DFT results

Within r2SCAN, the 96 O atoms in non-crystalline In-Zn oxide of metal composition In:Zn = 2:1 (melt-quench model no. 2, without defects) (remark: not checked against measurements; a learned potential made the glass) is found to have an atom-to-atom spread (1σ) of the initial-state O 1s shift of 0.33 eV, a lowest O 1s core-electron binding energy (CEBE) shift from the site average in the initial-state picture of -0.87 eV and a highest O 1s binding energy shift from the atoms' average in the initial-state approximation of 0.72 eV.
The band of the O-H stretch of hydrogen-bonded OH bonded to Si (the 2nd highest in wavenumber of 3 such; one mode per cell) at the reacting site after the step O-H* + SiMe3(NMe2) → O-SiMe2(NMe2)* + CH4 on amorphous SiO₂ with 4.1 OH/nm² (in-plane cell area of 1.5 nm²) was studied in PBEsol (remark: one small patch, and a learned potential made the glass; the product may have lower forms), where its average interatomic distance in the bonds that stretch equals 1.011 angstrom.